Q: What does DFT-r2SCAN give for W$_\text{Nb}$ in HfNbMn$_{2}$ (space group P4/mmm) (on 1 of 8 sublattice sites)?
A: The N(E) within ~0.4 eV of E$_{F}$ is 0.669 states/eV per atom, the spin polarisation of the electronic states near the Fermi level is -44.89 %, the total magnetization of the cell is 3.569 Bohr magnetons and the maximum local spin moment is 0.511 Bohr magnetons.

Q: What does mBEEF give for neutral V$_\text{As}$ in GaAl$_{3}$N$_{3}$As (space group P3m1) (32-atom cell, chemical potentials of the pure elements) (remark: doubtful: it includes the strain energy of another functional's geometry)?
A: The defect formation enthalpy ΔH$_{f}$ is -0.35 eV.

Q: What does r2SCAN+D3(BJ) give for Ti$_\text{Zr}$ (next to 3 N) in Zr$_{3}$CN (space group R3m) (on 1 of 21 sublattice sites)?
A: The energy of substitution is 0.03 eV.

Task: estimate the DFT-r2SCAN result for Rh$_\text{Au}$ in gold (space group Fm$\bar{3}$m) (on 1 of 27 sublattice sites) (remark: doubtful).
Answer: N(E) within ~0.4 eV of E$_{F}$ 0.276 states/eV per atom

Q: What does DFT (LDA) give for In substituting for Mg in CaMgGa2 (space group Fm-3m) (1 in 8) (remark: doubtful: it includes the strain energy of another functional's geometry)?
A: The energy of substitution is 0.33 eV.

Task: estimate the r2SCAN+D3(BJ) result for the neutral Ca self-interstitial (Ca_i) in Ca3NTl (space group No. 221) (40-atom cell, chemical potentials of the pure elements) (remark: doubtful).
Answer: defect formation enthalpy ΔH$_{f}$ 2.05 eV

Q: What does mTASK give for Al$_\text{Ga}$ in In$_{2}$GaP$_{3}$ (space group P2$_{1}$) (on 1 of 4 sublattice sites)?
A: The theoretical maximum gap around the Fermi energy is 2.102 eV and the theoretical energy gap between occupied and unoccupied states is 2.102 eV.

Q: What does DFT-PBEsol give for ScHfP2 (space group R-3m)?
A: The N(E) within ~0.2 eV of E$_{F}$ is 0.348 states/eV per atom, the ⟨v$_{F}$⟩ is 6.888 10⁵ m/s, the modulus of rigidity (Hill average) is 80.21 GPa, the VRH-averaged elastic modulus E is 198.8 GPa, the elastic stiffness coefficient c$_{11}$ is 229.6 GPa and the elastic stiffness coefficient c$_{12}$ is 62.19 GPa.

Task: estimate the DFT-PBEsol result for the V$_{7}$Sn(100) surface (space group I4/mmm) (8.5 Å thick film).
Answer: N(E) within ~0.2 eV of E$_{F}$ 1.438 states/eV per atom

Q: What does DFT-r2SCAN give for O substituting for N (site 7 of 7) in Hf4Ti3N7 (space group R3m) (4.76% O)?
A: The N(E) within ~0.4 eV of E$_{F}$ is 0.362 states/eV per atom.

Task: estimate the DFT-r2SCAN result for neutral V$_\text{Se}$ (site 4 of 8) in Ta$_{3}$WSe$_{8}$ (space group Cm) (36-atom cell, chemical potentials of the pure elements) (remark: doubtful: it includes the strain energy of another functional's geometry).
Answer: defect formation enthalpy ΔH$_{f}$ 2.30 eV

Q: What does HSEsol give for a (110) slab of MoIr (~10 Å thick ({100} of the parent cubic lattice))?
A: The E$_{vac}$ − E$_{F}$ is 4.71 eV.

Task: estimate the GAM result for neutral H$_\text{i}$ in MnCl$_{2}$Br$_{2}$ (space group P$\bar{1}$) (30-site supercell).
Answer: total magnetization of the cell 19 Bohr magnetons and maximum local spin moment 3.947 Bohr magnetons

Task: estimate the DFT-r2SCAN result for La4Zn4Al3In (space group Pm).
Answer: transverse elastic wave velocity in the polycrystal 2.605 km s⁻¹ and elastic-constant Debye temperature T$_{D}$ 298.5 K

Q: What does DFT-HSE06 give for Zr$_\text{Ti}$ in HfTiInN (space group P$\bar{3}$m1) (on 1 of 8 sublattice sites)?
A: The N(E) within ~0.4 eV of E$_{F}$ is 0.331 states/eV per atom.

Q: What does PET-OMat-S (machine-learned potential) give for Pb$_\text{Li}$ in LiCa$_{2}$NTe (space group P4/mmm) (on 1 of 6 sublattice sites)?
A: The energy of substitution is 2.21 eV.

Task: estimate the DFT-HSE06 result for a (100)-oriented surface of BrCl5PtTl2 (space group No. 107) (6.9 Å thick).
Answer: mean nearest-neighbour (NN) spacing 2.553 Å, separation of the film's two opposite outermost atomic planes 6.601 Å and separation of the closest pair of atoms 2.310 Å

Q: What does DFT (LDA) give for Ga$_{3}$Al$_{2}$BAs$_{6}$ (space group P1)?
A: The theoretical maximum gap around the Fermi energy is 0.340 eV and the theoretical energy gap between occupied and unoccupied states is 0.340 eV.

Task: estimate the r2SCAN+D3(BJ) result for a sheet of Bi3Sb3S2Te7 (space group P1) (1 layer) (remark: doubtful).
Answer: hole conductivity effective mass (directional harmonic mean) 0.559 m0

Q: What does DFT-PBEsol give for Ge$_\text{As}$ in BaIr$_{2}$BAs (space group I4mm) (on 1 of 5 sublattice sites)?
A: The N(E) within ~0.4 eV of E$_{F}$ is 0.349 states/eV per atom.

Task: estimate the DFT-HSE06 result for La$_{2}$AgGa$_{10}$ (space group C2/m).
Answer: N(E) within ~0.4 eV of E$_{F}$ 0.249 states/eV per atom

Task: estimate the PET-MAD-S 1.6 (machine-learned potential) result for the Pt$_{5}$Ge(110) surface (space group C2/m) (13.4 Å thick film).
Answer: surface energy γ 1.53 J m⁻²

Task: estimate the r2SCAN+rVV10 result for the (110) surface of Ga2SiSe (space group I-42d) (4.0 Å film).
Answer: ionization potential 5.49 eV

Task: estimate the DFT-HSE06 result for a neutral H interstitial in Cs5F4Cl (space group C2/m) (30-atom cell) (remark: doubtful: the cell's symmetry or starting geometry may have kept it from a lower structure).
Answer: theoretical maximum gap around the Fermi energy 5.588 eV